DFT results

Crystal  Theory  Interfacial energy γ [J m⁻²]
ErAu on GaP(110)  r2SCAN  -0.30